r2SCAN+D3(BJ) run on CsKAgF5 (Pmmm) finished: DOS near EF (about ±0.4 eV) = 0.428 states/eV per atom
rSCAN run on Cu2ZnPd (Fm-3m) finished: DOS near EF (about ±0.4 eV) = 0.308 states/eV per atom
SOGGA run on Ca6AgAuSn4 (I4/mmm) finished: DOS near EF (about ±0.4 eV) = 0.457 states/eV per atom
optB88-vdW run on Ta2GaB (Cm) finished: DOS near EF (about ±0.4 eV) = 0.328 states/eV per atom
PBEsol run on Zr4Sc2C3 (C2/m) finished: DOS near EF (about ±0.4 eV) = 0.692 states/eV per atom, shear modulus (VRH average) = 62.40 GPa, modulus of elasticity (Hill average) = 158.1 GPa, largest normal-mode wavenumber at the simulation cell's Brillouin-zone center = 579.6 cm^-1, ΔH_mix relative to Sc2C (R-3m) and Zr2C (R-3m) = 0.080 meV per atom, Voigt-Reuss-Hill Poisson ratio ν_VRH = 0.267
r2SCAN run on Au2InSn2Sb (P-4m2) finished: DOS near EF (about ±0.4 eV) = 0.397 states/eV per atom
HSE06 run on Ti2WAl (P4/mmm) finished: DOS near EF (about ±0.4 eV) = 0.421 states/eV per atom
PBEsol run on ZrGe5Ta2C2 (I4/mmm) finished: DOS near EF (about ±0.4 eV) = 0.707 states/eV per atom, largest normal-mode wavenumber at the simulation cell's Brillouin-zone center = 948.5 cm^-1
rVV10 run on Zr2Nb2SnGe (Cmcm) finished: DOS near EF (about ±0.4 eV) = 0.583 states/eV per atom
PBEsol run on vanadium nitride (I4/mmm), at the lattice parameters of FeN finished: DOS near EF (about ±0.4 eV) = 0.764 states/eV per atom, largest normal-mode wavenumber at the simulation cell's Brillouin-zone center = 595.8 cm^-1
HISS run on Y3ZrTi2N6 (C2/m) finished: DOS near EF (about ±0.4 eV) = 0.238 states/eV per atom, largest normal-mode wavenumber at the simulation cell's Brillouin-zone center = 628.9 cm^-1
r2SCAN run on LaGaAl3 (Fmm2) finished: DOS near EF (about ±0.4 eV) = 0.445 states/eV per atom
HSE06 run on TiSi4TaC6 (P3m1), (10-10) biaxial strain, ε∥ = +2.4%, ε⊥ = 0 (remark: doubtful: the average over energy may be far from the value at the Fermi level itself, and can even change the other way) finished: DOS near EF (about ±0.4 eV) = 0.148 states/eV per atom
optPBE-vdW run on ordered Sn2Se1.5S1.5 (P2/m) finished: DOS near EF (about ±0.4 eV) = 0.473 states/eV per atom, ΔH_mix relative to Sn2Se3 (R-3m) and Sn2S3 (R-3m) = 6.739 meV per atom
PBEsol run on HfZrZnGa (F222) finished: DOS near EF (about ±0.4 eV) = 0.660 states/eV per atom
LDA run on Pd3In (R-3m) finished: DOS near EF (about ±0.4 eV) = 0.769 states/eV per atom
HSE06 run on HfZrTaN3 (C2/c) finished: DOS near EF (about ±0.4 eV) = 0.288 states/eV per atom, largest normal-mode wavenumber at the simulation cell's Brillouin-zone center = 592.3 cm^-1
r2SCAN run on MgPt3 (Fmmm) finished: DOS near EF (about ±0.4 eV) = 0.931 states/eV per atom, largest normal-mode wavenumber at the simulation cell's Brillouin-zone center = 275.3 cm^-1
HSE06 run on Ca4Sn6AlZn (P1) finished: DOS near EF (about ±0.4 eV) = 0.389 states/eV per atom, ΔH_mix relative to Ca2Sn3Al (Cm) and Ca2Sn3Zn (Cm) = 0.418 meV per atom
optB88-vdW run on Zr6Ta3Ir2Rh (Cmmm), +2.25% biaxial strain in the (100) plane, other dimensions held finished: DOS near EF (about ±0.4 eV) = 0.935 states/eV per atom
PBEsol run on Ta2Nb2Ru (I4/mmm) (remark: doubtful: it relaxed to a cell whose proportions differ from the given one's by over 8%) finished: DOS near EF (about ±0.4 eV) = 0.623 states/eV per atom
HSE06 run on Zr6CN5 (R32), on the lattice of Nb6CN5 finished: DOS near EF (about ±0.4 eV) = 0.414 states/eV per atom
PBEsol run on Ta9Sn2Pb (C2/m) finished: DOS near EF (about ±0.4 eV) = 0.695 states/eV per atom, largest normal-mode wavenumber at the simulation cell's Brillouin-zone center = 210.2 cm^-1, ΔH_mix relative to Ta3Sn (P4/mmm) and Ta3Pb (P4/mmm) = -0.112 meV per atom
PBEsol run on yttrium dicarbide (Fmmm) finished: DOS near EF (about ±0.4 eV) = 0.260 states/eV per atom